Simulation summary

At the r2SCAN+D3(BJ) level, tetragonal MgSn₂Zn₃O₆ [P4mm] shows a hole conductivity effective mass (directional harmonic mean) of 0.790 m_0 and a median energy of optical excitations of 5.735 eV.
According to PET-OMat-S (machine-learned potential), hexagonal Ti₄SnSiN₂ [P6̄m2] has a formation energy per atom of -1.17 eV per atom.